Calculated properties

With r2SCAN, we obtain for an In atom (with a share of the trapped electrons; neighbours O at 2.17, 2.23, 2.25 and 2.35 Å; nearest metal Ga at 2.70 Å; 1.94 Å from the defect) at an O vacancy (charge 0; the missing O was bonded to 1 In, 1 Ga and 1 Zn; nearest metals Ga at 1.5 Å, In at 1.9 Å, Zn at 3.0 Å, Zn at 3.4 Å and Zn at 3.7 Å) in low-density a-InGaZnO4 (ρ = 5.24 g/cm³) (remark: a learned potential made the glass) a change in s-orbital occupation in the atomic sphere relative to the same atom in the defect-free structure of 0.10.